VSi2 [P6_222, hexagonal], B at a vacancy trap on the V sublattice
functional: PBEsol on rescaled r²SCAN geometries
remark: not checked against measurements
log10 of the vacancies per host atom needed to trap half of the B (100 °C): -5.7
log10 of the vacancies per host atom needed to trap half of the B (400 °C): -3.7
log10 of the vacancies per host atom needed to trap half of the B (800 °C): -2.7